Calculated properties

Formula	Space group	Functional	Remark	ΔHf [eV atom⁻¹]
K3Au3As2	R-3m, #166	PBEsol+D3(BJ)	doubtful: it includes the strain energy of another functional's geometry	-0.4
NaLiMnI3Br	P1	vdW-DF-C09	doubtful: it includes the strain energy of another functional's geometry	-1.2
Hf5CuZn4	P4/mmm, #123	DFT-HSE06	doubtful: it includes the strain energy of another functional's geometry	-0.1
Hf3Mn2Ag	P4/mmm	PET-OMat-S (machine-learned potential)	-	-0.2
Sb4In2Se3S5Cl2	P1, #1	DFT-PBEsol	-	-0.5
NaAgC2	P4/mmm, #123	DFT-r2SCAN	-	0.3
Be2Zn3SSe4	I-4m2, #119	DFT-PBEsol	-	-0.7
RuNiSi	Pnma, #62	DFT-r2SCAN	-	-0.5